Si_Ru substitution at the CSL Σ7 (321)[-111] symmetric tilt boundary in RuAl (CsCl structure), Ru substitutional site, 1.4 Å off the boundary plane, 1 solute/1.00 nm²; DFT (r2SCAN) (remark: not checked against measurements); segregation energy relative to a substitutional site in bulk RuAl (negative = favorable segregation) -0.92 eV
W substituting for Al at the RuAl(110)/Ta-terminated WC-type TaN(0001) coincidence interface, one impurity atom per 1.51 nm², near-coincidence match of 6:10 surface cells, in-plane rotation 24.7°, misfit accommodated by straining TaN 1.6% and -0.5%; DFT (r2SCAN) (remark: not checked against measurements; an idealized interface, with no sites tried inside the TaN); energy of the solute at its most stable segregation site minus that on a substitutional site in bulk RuAl 0.14 eV
substitutional Si on Al sites at the RuAl(110)/O-terminated α-quartz SiO₂(0001) coincidence interface, solute on the most open Al site, one per 1.26 nm², 10:6 cell match, 0° rotation, SiO₂ strain 1.1% and -1%; DFT (r2SCAN) (remark: not checked against measurements; an idealized interface, with no sites tried inside the SiO2; the partner has distorted; may not be fully relaxed; the host has moments that may be an artifact; the interface was relaxed in a higher electronic state); segregation energy relative to a substitutional site in bulk RuAl (negative = favorable segregation) 0.15 eV